Task: estimate the PBEsol result for the nickel bismuth phosphide Ni8Bi2P (#71).
Answer: lowest optical phonon at the zone centre (negative if imaginary) 64.38 cm⁻¹

Task: estimate the BLYP+U result for KSbF6 (#148).
Answer: lowest optical phonon at the zone centre (negative if imaginary) 29.82 cm⁻¹